Computed values

Formula	Symmetry	Method	Shortest distance from Ti to its first shell of neighbours [Å]	Longest distance from Ti to its first shell of neighbours [Å]
ZrTiN2	C2/m	r2SCAN meta-GGA	2.128	2.279